Computed values

Within r2SCAN ΔSCF on r2SCAN+rVV10 geometries, a Cu atom (in C5H7CuO2; bonded to O, and to 3 Ru of the surface) of the adsorbed product of the step Cu(acac)2 → Cu(acac)* + acac* on bare Ru(0001) (coverage 0.99 per nm²) (remark: not checked against measurements; the product may have lower forms; less sure for a transition metal in a compound) is found to have a core-level Cu 2p3/2 binding-energy shift (relative to Cu bonded to 2 O and 2 C in gaseous Cu(hfac)(vtms), after adding the adsorbate-free surface's work function) of -2.52 eV, an initial-state part of the Cu 2p3/2 shift (relative to Cu bonded to 2 O and 2 C in gaseous Cu(hfac)(vtms), after adding the adsorbate-free surface's work function) of 0.13 eV and a final-state (screening) part of the Cu 2p3/2 shift (relative to Cu bonded to 2 O and 2 C in gaseous Cu(hfac)(vtms), after adding the adsorbate-free surface's work function) of -2.65 eV.